Calculated properties

Compound & Symmetry & Case & Method & Azimuthally averaged tensile surface stress [N/m] \\
\hline
Ba2 Cu1 O6 Te1 & P-1, no. 2 & (010) face, terminated by Ba over O & r2SCAN meta-GGA & 0.7 \\
CaSnP & P4/nmm & (100) surface, ending in CaSnP over CaSnP & r2SCAN+rVV10 & 0.5 \\
Cl12 Co1 Sc7 & R-3, no. 148 & (11-20) face, terminated by Cl over Cl & r2SCAN meta-GGA & 0.0 \\
Ba3 Cl2 In2 O5 & I4/mmm, no. 139 & (001) face, terminated by Cl over Ba & r2SCAN meta-GGA & 0.4 \\
Al1 Hf2 & I4/mcm, no. 140 & (101) face, terminated by Hf over Al & r2SCAN meta-GGA & 2.1 \\
Ca5CuO6 & C2/m & (111) surface, ending in Ca2O2 over CaCuO2 & r2SCAN meta-GGA & 1.5 \\
Ba3 Ir1 Mn2 O9 & R-3m, no. 166 & (10-11) face, terminated by half a layer of BaO over Ba & r2SCAN meta-GGA & 0.7 \\
Tl4V2O7 & P-3m1 & (10-10) surface, ending in 2 Tl over O & r2SCAN meta-GGA & 0.5 \\
C16H14CaN2O4 & C2/c, no. 15 & (110) face, terminated by half a layer of H over H & r2SCAN+rVV10 & 0.1 \\
Sn2Te5 & C2/m & (20-1) surface, ending in Te over Te and Sn & r2SCAN+rVV10 & -0.3 \\
Ge2 La1 Mn1 Ni1 & I-4m2, no. 119 & (001) face, terminated by half a layer of La over Ge & r2SCAN meta-GGA & 0.8 \\
S1 V3 & I-42m, no. 121 & (101) face, terminated by half a layer of S over V & r2SCAN meta-GGA & 2.8 \\
Mn1 Ni5 & Cmmm, no. 65 & (010) face, terminated by 2 Ni over MnNi & r2SCAN meta-GGA & 2.0 \\
As1 Te1 & Fm-3m, no. 225 & (111) face, terminated by half a layer of Te over As & r2SCAN+rVV10 & 0.7 \\
Pd2 Si3 Y3 & Cmcm, no. 63 & (010) face, terminated by 2 Y over 2 Si & r2SCAN meta-GGA & 1.1 \\
Nb1 Pd1 Si1 & Pnma, no. 62 & (001) face, terminated by Pd over Si & r2SCAN meta-GGA & 2.6 \\